DFT results

Crystal  Space group  Theory  d ln μ/d ln V of the magnetic moment μ  Bulk modulus B [GPa]
Ba2Ni(OH)6  P21/c  r²SCAN+U  0.02  42.6
monoclinic La2AuGe  #11  r2SCAN meta-GGA  -0.41  64.2
tetragonal Ti2VGa2  #127  r2SCAN meta-GGA  1.18  126
Ba8AgAu3  R-3m  r²SCAN+rVV10  -1.87  12.0
hexagonal FePt2  #189  r2SCAN meta-GGA  0.26  231
tetragonal Fe6AlSi  #123  r2SCAN meta-GGA  0.84  165
triclinic La4NiCo3O12  #2  r²SCAN+U  0.74  164
VCrMnGa  F-43m  r2SCAN meta-GGA  1.86  129
triclinic Ca2CoRhO6  #2  r²SCAN+U  0.15  166
orthorhombic V6W5Mn  #71  r2SCAN meta-GGA  4.33  219
hexagonal GdZnAl  #194  r2SCAN meta-GGA  0.04  70.0
monoclinic Fe(SO4)2  #12  r²SCAN+U+rVV10  0.03  29.1
tetragonal MoCrRh6  #123  r2SCAN meta-GGA  1.59  260
LaCoIr2Al4  R-3m  r2SCAN meta-GGA  9.00  118
monoclinic MnFe5  #8  r2SCAN meta-GGA  0.43  151
trigonal Hf3VP4  #156  r2SCAN meta-GGA  2.15  133
Ba2Sr5Zn  Pbam  r2SCAN meta-GGA  0.31  12.3
hexagonal La5CuBi3  #193  r²SCAN+rVV10  2.76  54.0
tetragonal CoRuIr6  #123  r2SCAN meta-GGA  1.22  343
hexagonal NiPt3  #187  r2SCAN meta-GGA  0.76  240
Nb7Co6  R-3m  r2SCAN meta-GGA  5.68  171
Sc8Te  I4/mmm  r2SCAN meta-GGA  0.87  57.7
Ca9In4  I4/m  r2SCAN meta-GGA  -0.25  28.2
La5Sn3Cl  P63/mcm  r2SCAN meta-GGA  0.24  53.9